Calculated properties

Formula; Space group; Case; Functional; Remark; Result
Si2Zr; Cmcm; Ta at the Si position, the lowest of the inequivalent sites; PBEsol on r²SCAN geometries; not checked against measurements; dissolution energy of Ta with elemental bulk Ta and Si as reference states 1.87 eV
Ni2Si; Pnma; V_Si–Br complex, Br next to 10 Ni, including the vacancy's formation, Br taken from HBr with release of H2, removed Si referred to the pure element; r²SCAN+rVV10 on rescaled r²SCAN geometries; not checked against measurements; "dissolution energy neglecting zero-point vibrations 4.91 eV; E_sol incl. r2SCAN ZPE 4.91 eV"
NV; P-6m2; Fe at the N position, rich limits set by the pure elements or spontaneous vacancies, ignoring other compounds; optB86b-vdW on r²SCAN geometries; not checked against measurements; "Fe impurity formation energy in the V-rich limit, referenced to bulk Fe 5.07 eV; Fe impurity formation energy in the N-rich limit, referenced to bulk Fe 7.81 eV"
Os; P63/mmc; Rh at a substitutional site; optB86b-vdW on r²SCAN geometries; not checked against measurements; Rh defect formation energy (reference: elemental bulk Rh) 0.12 eV
MoSi2; I4/mmm; Sc at the Si position; RPBE on r²SCAN geometries; "not checked against measurements; may not be converged with the cell's size"; dissolution energy of Sc with elemental bulk Sc and Si as reference states 1.15 eV
CHf; Fm-3m; Re at the Hf position; r2SCAN; not checked against measurements; dissolution energy of Re with elemental bulk Re and Hf as reference states 3.36 eV